First-principles data

HSE06 run on CuSn2 intermetallic, (001)-oriented film, thickness: approx. 12 Å finished: density of states N(E) averaged over approximately E_F ± 0.2 eV = 0.386 states/eV per atom
LDA run on MoPd2 (Cmcm), (100) surface, 16.4 Å film finished: density of states N(E) averaged over approximately E_F ± 0.2 eV = 0.924 states/eV per atom